Simulation summary

MgZnGe3O8 (space group Cm), neutral Mg interstitial (Mg_i), 26-atom simulation cell / DFT-r2SCAN (remark: doubtful: a reported test of magnetic order or of stability may not show what is said of it) / maximum displacement of a host atom from its unrelaxed position 1.839 Å
SrRuSi3 (space group I4mm), neutral Si vacancy (V_Si) (4-fold site), 25-atom simulation cell / DFT-r2SCAN / mean outward relaxation of the nearest neighbours around the defect 0.072 Å / maximum displacement of a host atom from its unrelaxed position 0.126 Å
IrPtGe4, (110) film, about 8 Å thick, with Ru for the outermost Ir / DFT-HSE06 / calculated bandgap 0.00 eV
FeCo5 (space group P4/mmm), (1 1 0)-oriented surface, 6.9 Å thin film / DFT-PBEsol / density of states N(E) averaged over approximately EF ± 0.2 eV 1.209 states/eV per atom / spin polarization near EF -70.23 % / largest on-site spin moment 2.909 μB